compound  symmetry  case  functional  remark  result  lab value
CoSc$_{2}$O$_{4}$  Fd$\bar{3}$m  -  r2SCAN+U+rVV10  -  formation energy -3.1 eV per atom  -
Er3PdCu  R3  interstitial H  r2SCAN  in a cell of 15 atoms  binding energy of one added H atom 1.11 eV; volume that one added H atom takes up -0.7 Å³  -
K$_{4}$YBi$_{3}$S$_{8}$  R$\bar{3}$m  -  r2SCAN+rVV10  -  magnetic moment 0.0 μB per atom  -
AgCdSCl  P$\bar{4}$m2  -  HSE06+D3  -  calculated least direct gap 1.39 eV; calculated band gap with spin-orbit coupling 1.37 eV; density 5.07 g/cm³; energy above competing phases 121 meV/atom  -
3C-SiC  F-43m  (110) surface, atoms: as cut  r2SCAN+rVV10  -  semilocal ionisation energy 6.10 eV; semilocal electron affinity 4.42 eV  SiC (3C, F-43m): electron affinity 4 eV; SiC (cubic, F-43m): ionisation energy 7 eV (photoemission threshold)
Ni$_{6}$Co$_{2}$O$_{9}$  P$\bar{3}$1m  -  HSE06  -  formation energy -1.4 eV per atom  -
AgInS2  Pna21  (010) surface, slab: large  the study of adsorption in HSE06+D4 (starting from r2SCAN+rVV10's structures)  at this coverage  adsorption energy of H by HSE06+D4 0.72 eV  -
Na$_{4}$ZnWN$_{4}$  I222  -  HSE06  -  volume 14 Å³ per atom  -
ordered MnCoGa$_{0.5}$Al$_{1.5}$  C2/m  -  r2SCAN  -  largest atomic moment 3.16 μB; magnetisation 0.00 T; size of the spin polarisation at Fermi level 0.00 %; lead of parallel spins over the best other order -23 meV per magnetic atom  -
La$_{4}$Si$_{3}$O$_{12}$  I$\bar{4}$3d  -  r2SCAN  -  bulk modulus 65 GPa  -
Zr$_{3}$GeO  Cmcm  -  r2SCAN  -  formation energy -1.6 eV per atom  -
Zn$_{2}$OS  Pna2$_{1}$  -  HSEsol  -  magnetic moment 0.0 μB per atom  -
Ba$_{24}$AuIn$_{15}$P$_{32}$  P1  -  HSEsol  -  calculated band gap 0.6 eV  -
Pt3Ge  C2/m  -  r2SCAN  -  shear modulus 51 GPa; Young's modulus 143 GPa  -
La$_{7}$SbO$_{12}$  R$\bar{3}$  -  r2SCAN+rVV10  -  magnetic moment 0.0 μB per atom  -
AsS3  R-3c  -  r2SCAN+rVV10  -  hole mass in the lightest direction 1.17 mₑ; hole mass in the heaviest direction 1.29 mₑ; distance from the holes' edge to the other spin's 0.00 eV; holes' distance to the next band at their edge 0.05 eV  -
(021)-oriented ordered Ba$_{0.5}$Sr$_{1.5}$GaNbO$_{6}$ surface  Ibam  -  r2SCAN  -  surface energy 1.2 J/m²  -
(10$\bar{1}$4)-oriented AgIrO$_{2}$ surface  R$\bar{3}$m  -  r2SCAN  -  surface energy 1.0 J/m²  -
Ca$_{2}$Cu$_{2}$Ga  Immm  -  PBEsol  -  bulk modulus 57 GPa  -
MnHfO$_{3}$  R$\bar{3}$  -  r2SCAN  -  shear modulus 55 GPa; Young's modulus 148 GPa  -
Ba$_{2}$Pt  P4$_{2}$/mnm  -  r2SCAN  -  density 5.96 g/cm³; energy above competing phases -35 meV/atom; cohesive energy 3.97 eV/atom; states at Fermi level 0.35 per eV per atom  -
Ca$_{2}$Nd$_{2}$FeNb$_{3}$O$_{14}$  P2/c  -  r2SCAN+U  4f levels left out  calculated least direct gap 2.87 eV  -
W3Ru2SiC  Fd-3m  (100) surface  r2SCAN  -  surface energy 2.8 J/m²  -
Cu$_{2}$S (dicopper sulfide)  P$\bar{3}$1c  (20$\bar{2}$1) surface plane  r2SCAN  perhaps lowered by a distortion  surface energy 0.2 J/m²  -